{"compound": "ordered In0.25Ga0.75S", "space_group": "R3m, no. 160", "system": "Sn dopant on a Ga site (SnGa) (site 1 of 3), 1 in 12", "method": "r²SCAN+D3(BJ)", "remark": "doubtful: the moment doesn't fit the electron count, so bands are partly filled on this k-mesh", "net spin moment of the cell [μB]": 0.704, "largest spin moment on one atom [μB]": 0.100}
{"compound": "cobalt hafnium silicide (Co2Hf3Si4)", "space_group": "C2/m, no. 12", "system": "(110) surface, 14.2 Å film", "method": "HSE06", "remark": "doubtful: it includes the strain energy of another functional's geometry", "surface energy [J/m²]": 2.13}
{"compound": "scandium cobalt aluminum germanide (Sc2CoAl4Ge2)", "space_group": "I4/mmm, no. 139", "system": "(100) surface, 6.0 Å film", "method": "r²SCAN", "density of states within about 0.2 eV of the Fermi level [states/eV per atom]": 0.506}
{"compound": "strontium nickel phosphide (SrNi4P2)", "space_group": "P42/mnm, no. 136", "system": "(001) surface, 8.7 Å film", "method": "vdW-DF-cx", "work function [eV]": 3.11}